Compound  Space group  System  Functional  Result
LaYSbC2  I4mm  -  r²SCAN  density 5.769 g/cm3; mean nearest-neighbour (NN) spacing 2.613 Å; length of lattice vector a 3.689 Å; lattice constant c 15.81 Å; mean distance between the carbon site and the 4 closest atoms 2.434 Å
ordered Rb0.5Li0.5Br  Immm  -0.75% uniaxial strain along [100]  r²SCAN  lowest zone-center optical phonon frequency (negative if imaginary) 26.37 cm⁻¹; average ε∞ 2.608; direction-averaged n(0) 1.615
MgAg2SiTe4  I-42m  -  HSE  theoretical minimum direct band gap 1.396 eV
SnSi4O9  C2  -  r²SCAN  cell volume per atom 11 Å3/atom